First-principles data

According to PET-MAD-S 1.6+D3(BJ) (machine-learned potential), Sc2AlN3 (space group No. 139) (at 3 GPa) has a V/N of 10.1 Å3/atom. At the PBEsol+D3 level, zinc-blende MgSe (+2.25% biaxial strain in the (111) plane) shows a lowest optical-branch frequency at the BZ center (negative for an imaginary mode) of 273.5 1/cm.